{"formula": "Sc4Ga2N", "sg": "I4/mmm", "xc": "rVV10", "remark": "doubtful: it includes the strain energy of another functional's geometry", "ΔE_f [eV per atom]": -0.9}
{"formula": "Mg2CdZnTe4", "sg": "P-4m2, no. 115", "case": "at a pressure of 3 GPa", "xc": "rSCAN", "average volume per atom [Å³/atom]": 31}
{"formula": "LaNiGe2Si", "sg": "I4mm, no. 107", "xc": "DFT (PBEsol)", "basal-plane ρλ [10⁻¹⁶ Ω m²]": 14.83, "ρλ figure of merit for c-axis transport [10⁻¹⁶ Ω m²]": 44.32, "Poisson's ratio (Voigt–Reuss–Hill average)": 0.280, "longitudinal wave velocity of the polycrystalline aggregate [km/s]": 5.138, "aggregate shear-wave velocity V_S [km/s]": 2.842, "elastic Debye temperature θ_D [K]": 361.8}
{"formula": "Cd2Mg3S2Te3", "sg": "R3m, no. 160", "case": "ε_biax = -1% in the (0001) plane", "xc": "rSCAN", "average volume per atom [Å³/atom]": 30}
{"formula": "Zr2CuAs4", "sg": "P-4m2", "xc": "HISS", "density of electronic states g(E) within roughly 0.2 eV on either side of the Fermi level [states/eV per atom]": 0.142, "Voigt–Reuss–Hill shear modulus [GPa]": 67.61, "E_VRH [GPa]": 169.7, "c11 [GPa]": 227.4, "c12 [GPa]": 90.27, "c13 [GPa]": 75.13}
{"formula": "Ba7CaCd2", "sg": "P1", "xc": "r2SCAN+D3(BJ)", "density of electronic states g(E) within roughly 0.4 eV on either side of the Fermi level [states/eV per atom]": 1.165, "mixing enthalpy with respect to I4/m Ca4Cd and I4/m Ba4Cd [meV per atom]": 9.300}
{"formula": "ScIn3AlN5", "sg": "R3m", "case": "+3% uniaxial strain along [1-100]", "xc": "DFT (r2SCAN)", "lowest ω_opt(Γ) (< 0 if imaginary) [1/cm]": 54.26}
{"formula": "KLiMgO2", "sg": "C2/m", "xc": "MACE-MPA-0 (machine-learned potential)", "average volume per atom [Å³/atom]": 14}
{"formula": "GdYIr3Ga", "sg": "R3m, no. 160", "xc": "PBEsol+U", "remark": "doubtful: it includes the strain energy of another functional's geometry", "mixing enthalpy with respect to R-3m Y2Ir3Ga and R-3m Gd2Ir3Ga [meV per atom]": 1.410}
{"formula": "Cu2CdO4", "sg": "I4_1/amd, no. 141", "xc": "DFT (PBEsol)", "remark": "doubtful", "directionally averaged hole effective mass (harmonic mean) [m₀]": 1.779}
{"formula": "BaSrZn2O4", "sg": "Pmn2_1, no. 31", "xc": "vdW-DF-cx", "remark": "doubtful: it includes the strain energy of another functional's geometry", "ΔE_f [eV per atom]": -2.2}
{"formula": "FrBiF6", "sg": "R-3, no. 148", "xc": "r2SCANh+SOC", "average volume per atom [Å³/atom]": 20}
{"formula": "HfTa2Nb2", "sg": "C2/m, no. 12", "xc": "optB88-vdW", "remark": "doubtful: it includes the strain energy of another functional's geometry", "ΔE_f [eV per atom]": 0.0}
{"formula": "Co3NiFe4", "sg": "Im-3m, no. 229", "xc": "DFT (PBEsol)", "density of electronic states g(E) within roughly 0.2 eV on either side of the Fermi level [states/eV per atom]": 1.091, "near-E_F spin polarization [%]": -71.59, "Voigt–Reuss–Hill shear modulus [GPa]": 63.49, "E_VRH [GPa]": 173.2, "c11 [GPa]": 235.1, "c12 [GPa]": 200.1}
{"formula": "BSe", "sg": "R-3m, no. 166", "xc": "HSE06+D3", "remark": "without LO-TO splitting", "top zone-centre optical mode [1/cm]": 1053}
{"formula": "MgZnO2", "sg": "P4/mmm, no. 123", "xc": "B3LYP", "theoretical VBM–CBM gap [eV]": 3.8, "measured": "Mg0.5Zn0.5O (alloy): band gap = 4.5 eV (film)"}
{"formula": "Lu2In3Ga3N8", "sg": "P3m1, no. 156", "xc": "DFT (PBEsol)", "CBM effective mass [m₀]": 0.13}
{"formula": "CsCu2BiCl6", "sg": "R-3, no. 148", "case": "at a pressure of 1 GPa", "xc": "DFT (PBEsol)", "theoretical minimum direct energy gap [eV]": 2.153}
{"formula": "Li7O2Cl3", "sg": "I4/mmm, no. 139", "case": "at a pressure of 1.5 GPa", "xc": "DFT (PBEsol)", "lowest ω_opt(Γ) (< 0 if imaginary) [1/cm]": 108.0, "mean electronic dielectric constant ε_∞": 3.186, "long-wavelength refractive index n_∞ averaged over polarisation directions": 1.785, "Δn (n_e − n_o)": -0.004}
{"formula": "MgSc2Zn", "sg": "Fm-3m", "xc": "SevenNet-l3i5 (machine-learned potential)", "bulk modulus K [GPa]": 55}
{"formula": "Sr2AuP", "sg": "R-3m, no. 166", "xc": "WC", "remark": "doubtful: it relaxed to a cell whose proportions differ from the given one's by over 8%", "average volume per atom [Å³/atom]": 29}
{"formula": "RuB", "sg": "P-6m2", "case": "+2% biaxial strain in the (10-10) plane", "xc": "PET-OMAD-S (machine-learned potential)", "lowest ω_opt(Γ) (< 0 if imaginary) [1/cm]": 538.8}
{"formula": "KIrO2", "sg": "P6_3/mmc, no. 194", "xc": "DFT (r2SCAN)", "theoretical minimum direct energy gap [eV]": 2.350}
{"formula": "K3Na3O2S", "sg": "Cm, no. 8", "xc": "DFT (PBEsol)", "average volume per atom [Å³/atom]": 24}